## wurtzite AlN (space group P63mc), defect pair of a Sc-on-Al substitution and a S-on-N substitution, charge 0, spin 1/2, about Cs symmetry, nucleus: N with 4 Al at 1.87 to 1.91 Å, 5.34 Å from the atom with the most spin
DD-PBE0 on HSE06 geometries results
remark: rough, as it's sensitive to the k-mesh
isotropic ¹⁴N hyperfine coupling a: 3.67 MHz
axial ¹⁴N hyperfine coupling b (A∥ = a + 2b): 0.16 MHz

## BN (space group F-43m), defect pair of H at an interstitial site and an O-on-N substitution, charge +1, spin 1/2, about C3v symmetry, nucleus: N with 4 B at 1.52 to 1.58 Å, 3.26 Å from the atom with the most spin, mean of 3 alike
hybrid DFT (HSE06) results
remark: this charge is never the stable one
isotropic ¹⁴N hyperfine coupling a: 0.55 MHz
axial ¹⁴N hyperfine coupling b (A∥ = a + 2b): 0.28 MHz
quadrupole coupling eQVzz/h of ¹⁴N: -0.44 MHz
field-gradient asymmetry η: 0.59
net spin on the atom (in its Voronoi cell): 0.003 electrons
net p spin on the atom (in its PAW sphere): 0.001 electrons

## wurtzite GaN (space group P63mc), Li on Ga's site next to interstitial H, charge +1, spin 1, about Cs symmetry, nucleus: N with 4 Ga at 1.94 to 1.96 Å, 3.0 Å from the atom with the most spin, mean of 2 alike
PBEsol on HSE06 geometries results
isotropic ¹⁴N hyperfine coupling a: 1.05 MHz
axial ¹⁴N hyperfine coupling b (A∥ = a + 2b): 1.49 MHz
quadrupole coupling eQVzz/h of ¹⁴N: 0.22 MHz
net spin on the atom (in its Voronoi cell): 0.062 electrons